ScMnAsO (P4/nmm, #129), ε_biax = -0.5% in the (001) plane by DFT (PBEsol) => DOS within ~0.2 eV of EF 0.318 states/eV per atom, spin polarization around the Fermi energy -21.80 %, largest atomic spin magnetic moment 1.662 μ_B, E(ε) − E(0) 0.384 meV/atom, avg. in-plane stress (+ = tension) -1.094 GPa
ZrNiCuSi2 (I-4m2, #119), uniaxially strained by -2.4% along [100] by r²SCAN+rVV10 => DOS within ~0.2 eV of EF 0.267 states/eV per atom
TaNi5 (F-43m), +1.2% uniaxial strain along [111] by MVS => DOS within ~0.2 eV of EF 0.762 states/eV per atom
Ta2TiN3 (Amm2, #38) by LAK => DOS within ~0.2 eV of EF 0.500 states/eV per atom
Mg2LuAg (F-43m, #216) by HSE06 hybrid DFT => DOS within ~0.2 eV of EF 0.511 states/eV per atom, Fermi velocity averaged over the Fermi surface 6.163 10⁵ m/s, Voigt–Reuss–Hill shear modulus 24.82 GPa, Young's modulus (Voigt–Reuss–Hill average) 64.33 GPa, stiffness matrix element C11 67.72 GPa, stiffness matrix element C12 44.92 GPa
Nb3Rh (Pm-3n, #223), ε_biax = -0.75% in the (001) plane by r²SCAN-L => DOS within ~0.2 eV of EF 0.745 states/eV per atom, E(ε) − E(0) 2.851 meV/atom, avg. in-plane stress (+ = tension) -3.317 GPa
Rh4AgLi (Pmmm), +2.4% shear strain between [010] and [001] by HSE06 hybrid DFT => DOS within ~0.2 eV of EF 0.653 states/eV per atom, E(ε) − E(0) 2.370 meV/atom, tangential stress 2.249 GPa
TiCuAl (Imma) by HSE06 hybrid DFT => DOS within ~0.2 eV of EF 0.351 states/eV per atom, spin polarization around the Fermi energy 12.45 %, largest atomic spin magnetic moment 1.189 μ_B
Sc3Ni2Zn (P4/mmm, #123), ε_biax = -1.2% in the (100) plane by DFT (PBEsol) => DOS within ~0.2 eV of EF 0.641 states/eV per atom, E(ε) − E(0) 2.506 meV/atom, avg. in-plane stress (+ = tension) -1.878 GPa
V3Mo3Ni2 (R32, #155) by optB88-vdW => DOS within ~0.2 eV of EF 1.489 states/eV per atom, spin polarization around the Fermi energy 3.46 %, largest atomic spin magnetic moment 0.181 μ_B
La3CuGe3 (Imm2, #44), ε_biax = -3% in the (001) plane by r2SCAN meta-GGA => DOS within ~0.2 eV of EF 0.731 states/eV per atom, E(ε) − E(0) 20.31 meV/atom, avg. in-plane stress (+ = tension) -4.536 GPa
Ti2Si (I4/mcm, #140) by optB86b-vdW => DOS within ~0.2 eV of EF 0.523 states/eV per atom
RbMoF6 (R-3) by DFT-LDA => DOS within ~0.2 eV of EF 0.971 states/eV per atom, spin polarization around the Fermi energy 99.83 %, largest atomic spin magnetic moment 0.789 μ_B
Nb4Mo3Ru (Pmmm) by WC => DOS within ~0.2 eV of EF 0.594 states/eV per atom
NaZr2BiTe2 (R-3m), at 1.5 GPa by r2SCAN meta-GGA => DOS within ~0.2 eV of EF 0.378 states/eV per atom
Au3Ag2 (C2/m, #12), ε_biax = +1.2% in the (001) plane by DFT (PBEsol) => DOS within ~0.2 eV of EF 0.261 states/eV per atom, E(ε) − E(0) 1.708 meV/atom, avg. in-plane stress (+ = tension) 1.428 GPa
AgAu2In (P4/mmm, #123) by DFT-LDA => DOS within ~0.2 eV of EF 0.265 states/eV per atom, Fermi velocity averaged over the Fermi surface 11.82 10⁵ m/s
Y3AgZn3Si2 (P-62m) by vdW-DF-cx => DOS within ~0.2 eV of EF 0.280 states/eV per atom
TiRh4 (I4/m) by DFT (PBEsol) => DOS within ~0.2 eV of EF 0.748 states/eV per atom, Voigt–Reuss–Hill shear modulus 131.0 GPa, Young's modulus (Voigt–Reuss–Hill average) 336.9 GPa, stiffness matrix element C11 410.6 GPa, stiffness matrix element C12 171.6 GPa, stiffness matrix element C13 206.2 GPa
LiSr2NS (P4/mmm, #123), with the lattice vectors of LiCa2NS by WC => DOS within ~0.2 eV of EF 0.114 states/eV per atom
SrPd2Ge2 (I4/mmm, #139) by HSE06 hybrid DFT => DOS within ~0.2 eV of EF 0.452 states/eV per atom
InSn3 (I4/mmm, #139) by rev-vdW-DF2 (remark: doubtful) => DOS within ~0.2 eV of EF 0.464 states/eV per atom
HfRhSi2 (Pmn21, #31), with the lattice vectors of HfNiSi2 by AM05 => DOS within ~0.2 eV of EF 0.356 states/eV per atom
W8Hg (I4/mmm, #139), with the lattice vectors of Ta8Hg by DFT (PBEsol) => DOS within ~0.2 eV of EF 0.843 states/eV per atom
Si4CGe3 (Amm2, #38), at 12 GPa by DFT (PBEsol) => DOS within ~0.2 eV of EF 0.097 states/eV per atom
TiTa4Mo (C2/m), +1.5% uniaxial strain along [100], other dimensions held by HSE06 hybrid DFT => DOS within ~0.2 eV of EF 0.924 states/eV per atom, E(ε) − E(0) 3.590 meV/atom, uniaxial stress (tension positive) 4.368 GPa
Ba2MgPd (R3m, #160) by HSE06 hybrid DFT => DOS within ~0.2 eV of EF 0.704 states/eV per atom, Fermi velocity averaged over the Fermi surface 3.271 10⁵ m/s
CuGaSn (F-43m, #216), with the lattice vectors of NiGaSn by DFT-LDA => DOS within ~0.2 eV of EF 0.306 states/eV per atom, Fermi velocity averaged over the Fermi surface 11.59 10⁵ m/s
α′-CoFe, ε_biax = -3% in the (111) plane by DFT (PBEsol) => DOS within ~0.2 eV of EF 0.814 states/eV per atom, Fermi velocity averaged over the Fermi surface 3.552 10⁵ m/s, spin polarization around the Fermi energy -62.56 %, largest atomic spin magnetic moment 2.714 μ_B, E(ε) − E(0) 32.10 meV/atom, avg. in-plane stress (+ = tension) -15.79 GPa; vs experiment: unstrained Fe0.5Co0.5 (B2, Pm-3m): ordered moment = 3 μB (for Fe, ordered alloy, approximate value, polarised neutron diffraction)
NiPtAl2 (I-4m2) by vdW-DF3-opt1 => DOS within ~0.2 eV of EF 0.236 states/eV per atom, Fermi velocity averaged over the Fermi surface 7.842 10⁵ m/s
Mg4AuCu (I422, #97) by TM => DOS within ~0.2 eV of EF 0.359 states/eV per atom
AgIn (P-1, #2) by HSE06 hybrid DFT => DOS within ~0.2 eV of EF 0.217 states/eV per atom